Simulation summary

According to DD-PBE0 on HSE06 geometries, Zr on Al's site next to Zr on Al's site in wurtzite AlN (space group P63mc) (charge -1, spin 1/2, about Cs symmetry, nucleus: Al with 4 N at 1.88 to 1.90 Å, 5.4 Å from the atom with the most spin, mean of 2 alike) (remark: the isotropic part lacks core polarization) has an a_iso(²⁷Al) of 6.34 MHz and a ²⁷Al anisotropic hyperfine constant b (A∥ = a + 2b) of 0.43 MHz.